Computed values

We ran transition-state theory on rev-vdW-DF2//r²SCAN+rVV10 on the reaction O-Mg(C5H5)* + H2O + H2O → O-Mg(OH)* + CpH + H2O (co-reactant's ligand exchange; following O-H* + MgCp2 → O-Mg(C5H5)* + CpH; the grafted Mg is bonded to one O and one OH of the surface) on α-cristobalite SiO2(101) with 4.9 single Si-OH groups per nm² (1.63 nm² supercell) (remark: r2SCAN+rVV10 missed its lab check on barriers; the products lie above the transition state) and found that its log10 k (s⁻¹) for barrier crossing from the adsorbed state, 100 °C is 0.2, its log10 k (s⁻¹) for barrier crossing from the adsorbed state, 200 °C is 2.7, its log10 k (s⁻¹) for barrier crossing from the adsorbed state, 300 °C is 4.4 and its log10 k (s⁻¹) for barrier crossing from the adsorbed state, 400 °C is 5.5.
We ran transition-state theory on CCSD(T)//PBE0-D3(BJ) on the gas-phase reaction Zr(nPr)Cl3 → ZrHCl3 + propene (remark: not checked against measurements; the saddle lies below the separated products) and found that its lg(k∞/s⁻¹) at T = 200 °C is 0.6, its lg(k∞/s⁻¹) at T = 300 °C is 2.7 and its lg(k∞/s⁻¹) at T = 400 °C is 4.3.
When Lu_i in orthorhombic LuSi (lutetium monosilicide) [Cmcm, no. 63] is calculated with DFT-r2SCAN (remark: not checked against measurements; its lowest form is Lu on Si's site plus Si interstitial), the saddle-point volume minus initial-state volume for a jump along c is 4.7 Å3, the harmonic TST attempt frequency (Vineyard) for hops along c is 2.3 THz and the magnitude of the imaginary frequency at the saddle point along c is 1.9 THz.
We ran ωB97X-D3(BJ) on gaseous AlH(NMe2)⁻ (singlet, anion of: (dimethylamido)hydridoaluminium) and found that its zero-point vibrational energy (ZPVE) is 2.359 eV.
We ran r²SCAN-D4//ωB97X-D3(BJ) on gaseous ZrCl3(dmp) (name: trichloro(3-dimethylaminopropyl)zirconium) (remark: not checked against measurements) and found that its vertical ionisation energy (VIE) is 8.79 eV, its IP_ad is 7.68 eV, its vertical electron affinity (VEA) is 0.37 eV, its adiabatic electron affinity (AEA) is 0.75 eV and its VDE of the anion is 1.08 eV.
We ran B2GP-PLYP-D3(BJ)//ωB97X-D3(BJ) on electron-impact ion-pair formation from gas-phase AlHI giving AlI⁺ and H⁻ (remark: not checked against measurements) and found that its 0 K thermochemical limit for the reaction is 9.63 eV.
When an O vacancy near the interface of amorphous Al2O3 on amorphous InGaZn4O7 (2.2 Å into the amorphous InGaZn4O7 from interface 1, at a site bonded to 4 Zn) is calculated with DFT-HSE06 (remark: one site in one model), the total spin magnetization in charge state 0 is 0.00 μ_B and the smallest Zn-Zn interatomic distance across the vacant site (charge state 0) is 2.61 Å.
We ran DFT-r2SCAN on Zr5CuBi3 [P63/mcm] (r2SCAN structure) and found that its ⟨vF⟩ is 3.97 ×10⁵ m/s.
When a tetragonal BaTiO3(001) thin film (space group P4mm) with aluminum (001) top and bottom electrodes shorted together (16 cation planes thick, ending in TiO2 below and BaO above, fcc Al strained to fit the film, abrupt single-domain model, polarized away from the top interface, planes counted from the interface that the polarization points away from) is calculated with r²SCAN+rVV10 (remark: not checked against measurements; an electrode reconstructed), the N(EF) in cation plane 1 is 0.020 per eV per cation, the N(EF) in cation plane 2 is 0.58 per eV per cation, the N(EF) in cation plane 3 is 0.0060 per eV per cation, the N(EF) in cation plane 4 is 0.40 per eV per cation, the N(EF) in cation plane 5 is 0.0046 per eV per cation and the N(EF) in cation plane 6 is 0.34 per eV per cation.
We ran RPBE//r²SCAN+rVV10 on the reaction Hf* + CO(g) → Hf(CO)* at a top Hf atom (originally bonded to already come out onto the surface, 6.3 Å from its site, and has 6 F) on fluorinated m-HfO2(-111), F areal density 18.3 × 10¹⁴ cm⁻² (for a reconstructed variant of the surface, lateral cell area 1.31 nm²) (remark: not checked against measurements; a state may be metastable; the surface has many rebuilt forms, and lower ones may exist; the surface is metastable, as it has a lower form) and found that its energy of reaction for ligand uptake is 1.05 eV.
We ran r²SCAN-D4//ωB97X-D3(BJ) on the protolytic cleavage of a ligand from IrF6 by (CH3)3CNH2 yielding Ir((CH3)3CNH)F5 and HF in the gas phase (remark: the same calculation in ωB97M-V missed its lab check on activation energies; strong spin-orbit coupling is left out) and found that its 298 K activation enthalpy along the spin-quartet route from the free reactants is 81.8 kJ mol⁻¹.
When Cl substituting for Al at the (211) twin boundary in θ-CuAl2 (2.71 solute atoms per nm²) is calculated with DFT-r2SCAN (remark: may include another fault beside the boundary; the solute changed the boundary's structure), the minimum Cl-Al distance is 2.38 Å, the minimum Cl-Cu distance is 2.98 Å, the Bader-analysis charge state of the chlorine solute (negative = electrons gained) is -1.07 e and the additional expansion perpendicular to the boundary plane vs. the clean boundary is 0.21 Å.
We ran RPBE//rev-vdW-DF2 on the reaction Mo(N(CH3)2)3N* + H* → Mo(N(CH3)2)2N* + HN(CH3)2* on Mo/N-terminated β-Mo2N(001) and found that its activation barrier with respect to the separately adsorbed reactants is 1.43 eV.
When gaseous SO2H2 (name: dihydridodioxosulfur) is calculated with ωB97X-D3(BJ), the Hirshfeld charge on S is 0.48 e, the Hirshfeld charge per O atom is -0.32 e and the Hirshfeld charge per H atom is 0.08 e.
When Zn_W in cubic WN (tungsten mononitride) [Pm-3m, no. 221] is calculated with optB86b-vdW on r²SCAN geometries (remark: not checked against measurements), the E_sol(Zn), μ_Zn = E_bulk(Zn), μ_W = E_bulk(W) is 2.77 eV.
When the elementary step Ti(C2H4)F3* → TiF3* + C2H4* on Al-terminated γ-phase TiAl(110) is calculated with harmonic transition-state theory on r²SCAN+rVV10//rev-vdW-DF2 (remark: the same calculation in rev-vdW-DF2 missed its lab check on barriers; the energy of spin polarization is rev-vdW-DF2's; the slab's lower magnetic state isn't used), the log10(k_rev/s⁻¹) at 300 °C, per site at unit coverages is 11.1.
When wurtzite AlN co-doped with Ca (8.33% of cation sites) and Hf (8.33% of cation sites) ((0001) thin film under +3% biaxial strain, one quasirandom Al40Ca4Hf4N48 supercell) is calculated with DFT-r2SCAN (remark: the same calculation in r2SCAN+rVV10 missed its lab check), the ε∞,⊥ is 4.65 and the electronic dielectric constant along [0001] is 4.86.
When polar orthorhombic (Pca21) Hf0.5Zr0.5O2 with Ti on 6.25% of the cation sites ((001) film at +1% biaxial strain, one quasi-random Hf15Zr15Ti2O64 cell, single domain, axis 1 the long one and 3 along the polarization as counted from fluorite) is calculated with DFT-r2SCAN (remark: not checked against measurements), the e33 is -1.96 C/m², the e31 is -3.43 C/m², the e32 is -2.15 C/m², the e15 is -0.65 C/m² and the e24 is 0.58 C/m².
We ran r²SCAN+rVV10 on a 3-atom Ti cluster on monolayer 1T-HfS2 (unreacted with the surface) (remark: this method missed its lab check) and found that its energy of the heaped or upright form less the flat-lying form is 2.59 eV.
When the gas-phase dissociative ionization e⁻ + c-Si6H12 → H11Si6⁺ (SMILES [SiH]1[SiH2][SiH2][SiH2][SiH2][SiH2]1) + H + 2 e⁻ (parent molecule: cyclohexasilane) is calculated with ωB97M-V//ωB97X-D3(BJ) (remark: not checked against measurements), the 0 K thermochemical limit for the reaction is 10.04 eV.
We ran RPBE on rescaled PBEsol geometries on a free-standing 0.64 nm thick (10-10) film of Co [P63/mmc] (6 atomic layers, both faces Co-terminated and cut 0.71 Å above the next layer) and found that its maximum atomic magnetic moment is 1.82 μ_B, its algebraically smallest magnetic moment on any atom (largest moment defined as positive) is 1.70 μ_B and its net magnetic moment per 6-atom cell (sum of atomic moments) is 10.44 μ_B.
When CH3I adsorption on Si-terminated MnP-type RhSi(011), axes ordered b < a < c is calculated with detailed balance with unit sticking on r²SCAN+rVV10//rev-vdW-DF2 (remark: the same calculation in rev-vdW-DF2 missed its lab check on binding energies), the desorption rate constant at 200 °C, log10(k/s⁻¹) is 7.7, the desorption rate constant at 300 °C, log10(k/s⁻¹) is 8.9 and the desorption rate constant at 400 °C, log10(k/s⁻¹) is 9.7.
When an O atom (bonded to 2 Si at 1.61 to 1.68 Å with an angle of 150°; 2.5 Å from the defect's centre; 0.1 Å into the Si0.75Ge0.25 from the interface) at interstitial H (charge +1; 1.0 Å into the Si0.75Ge0.25 from the interface) in a stack of SiO2 on Si0.75Ge0.25(001) strained to Si is calculated with HSE06 ΔSCF (remark: atoms' shifts narrowly missed their lab check; one small model of the interface; the alloy is an ordered stand-in; includes this model's interface dipole), the O 1s BE shift (reference: mean peak position inside the amorphous SiO2, defect absent) is -0.24 eV.
We ran RPBE on r²SCAN+rVV10 geometries on one Sb atom on free-standing pristine monolayer h-BN (remark: not checked against measurements; assumes that the spin changes freely) and found that its activation energy for penetration of the sheet from the site where it lands is 9.20 eV.
When non-polar orthorhombic (Pbcn) HfO2 with Ce on 12.5% of the cation sites, with the dopants filling adjacent cation planes in turn, normal to the polar phase's b axis (stress-free, Hf28Ce4O64 cell) is calculated with r²SCAN+rVV10, the cell volume per cation is 36.99 Å3.
We ran r²SCAN+rVV10 on one Ne atom in amorphous-phase HfSiO4 (passing through a ring of 4 Hf, 2 Si and 6 O at one periodic cell's bottleneck, centred 1.99 Å from the nearest atom of the undisturbed structure, closest contact 2.41 Å between Ne of the gas and O of the glass) (remark: not checked against measurements; a learned potential made the glass) and found that its ETS − E_gas for permeation (TS: highest point of the easiest path through the glass, gas: free-gas reference state) is 0.43 eV, its percolation barrier for diffusion through the glass, measured from the deepest site is 0.60 eV and its ZPE correction to the permeation barrier is 0.03 eV.
When the gas-phase DI channel e⁻ + COI2 → 2e⁻ + CI2⁺ + O is calculated with B2GP-PLYP-D3(BJ)//ωB97X-D3(BJ) (remark: not checked against measurements), the 0 K thermochemical limit for the reaction is 15.35 eV.
We ran HSE06+D3(BJ)//r²SCAN+rVV10 on a 6-atom Cu cluster on bare hexagonal La2O3(0001) (without surface reaction) (remark: the same calculation in r2SCAN+rVV10 missed its lab check) and found that its energy of the heaped or upright form less the flat-lying form is 0.19 eV.
We ran HSE06 on r²SCAN geometries on an In atom (neighbours O at 2.04, 2.09, 2.11, 2.15 and 2.32 Å; nearest metal Zn at 3.16 Å; 5.11 Å from the defect) at an O vacancy (charge +1; the missing O was bonded to 3 In and 1 Zn; nearest metals Zn at 1.7 Å, In at 2.1 Å, In at 2.4 Å, In at 2.7 Å and In at 3.4 Å) in amorphous In-Ga-Zn-O (In:Ga:Zn = 3:1:2) (remark: a learned potential made the glass; it may ionize in a larger cell; this form is never the stable one in HSE06) and found that its Ns↑ − Ns↓ in the atom's PAW sphere is 0.003 electrons, its on-site p spin magnetisation within the PAW radius is 0.001 electrons and its on-site d spin population (PAW sphere) is 0.000 electrons.
We ran r²SCAN ΔSCF on r²SCAN+rVV10 geometries on a C atom (in C2H6B; bonded to 3 H and B) of reacted BMe3 (split into C2H6B (on Ir) and CH3 (on Ir)) on bare Ir(111) (coverage 0.98 per nm²) (remark: not checked against measurements; other products may be lower) and found that its core-level C 1s binding-energy shift (relative to C bonded to 3 H and B in gaseous BMe3, after adding the adsorbate-free surface's work function) is -1.40 eV, its initial-state part of the C 1s shift (relative to C bonded to 3 H and B in gaseous BMe3, after adding the adsorbate-free surface's work function) is 1.17 eV and its final-state (screening) part of the C 1s shift (relative to C bonded to 3 H and B in gaseous BMe3, after adding the adsorbate-free surface's work function) is -2.57 eV.
We ran LAK ΔSCF on r²SCAN geometries on a Ga atom (with a share of the trapped electrons; neighbours O at 1.88, 1.92 and 1.94 Å; nearest metal Ga at 2.41 Å; 3.23 Å from the defect) at interstitial H (charge -1; as a hydroxyl; nearest metals Ga at 2.3 Å, Ga at 2.4 Å, Ga at 2.4 Å, Ga at 2.9 Å and Ga at 3.0 Å) in a-Ga-Zn-O (cation ratio Ga:Zn = 5:1) (remark: not checked against measurements; a learned potential made the glass; metals trap two of the electrons, and in HSE06 such forms are almost never as stable as charge +1; without the cell's charged background, about 0.2 eV higher per unit of positive charge) and found that its Ga 2p XPS binding energy shift vs. the mean over Ga atoms in the defect-free film is -0.61 eV.
We ran PBE0-D3(BJ) on gaseous Rh(EtCp)(C2H4)2 and found that its smallest Rh-C interatomic distance, central atom to ligand is 2.105 Å, its longest Rh-C bond length, centre to ligand is 2.280 Å, its intrinsic atomic orbital partial charge on the central rhodium is 0.76 e and its net Bader charge on the Rh center is 0.51 e.